crystal; space group; functional; result
C12H8B2I2; C2/m, no. 12; r²SCAN+rVV10; "hole mass (at 9° from the normal to the ab plane) 1.7 m_e; hole mass (along b) 3.1 m_e; hole mass (at 9° from a) 4.5 m_e"
Hf2V3Ru; P63/mmc; r²SCAN; "plasma frequency 2.68 eV; rms Fermi velocity 2.75 ×10⁵ m/s; resistivity times mean free path 20.2 ×10⁻¹⁶ Ω m²; lowest plasma frequency 2.08 eV; highest plasma frequency 2.94 eV; resistivity times mean free path along best axis 16.8 ×10⁻¹⁶ Ω m²"
RbInH2; Pnma; HSE06; "calculated least direct gap 2.00 eV; calculated band gap with spin-orbit coupling 2.00 eV"
palladium copper germanide (Pd8CuGe2); Immm, no. 71; r²SCAN; "colour CIELAB (L*) 82; colour CIELAB (a*) 1; colour CIELAB (b*) 4; colour CIELAB (C*) 4"
Nb-Co-Pt compound Nb2CoPt9; P4/mmm, no. 123; r²SCAN; "magnetisation 0.024 T; spin polarisation at Fermi level 31 %"
Gd2Sc2Ge2C; I4/mmm, no. 139; r²SCAN; "nearest neighbours (Sc–C) 2.20 Å; nearest neighbours (Gd–C) 2.52 Å; nearest neighbours (Sc–Ge) 2.98 Å"
P4N4Br8; P42/n, no. 86; r²SCAN + SOC; "valence spin splitting 0.00 meV; valence spin splitting coefficient α 0.00 eV Å; conduction spin splitting 0.00 meV; conduction spin splitting coefficient α 0.00 eV Å"
C14H10BrN3O3; P1, no. 1; r²SCAN + SOC; "valence spin splitting 0.00 meV; conduction spin splitting 0.00 meV"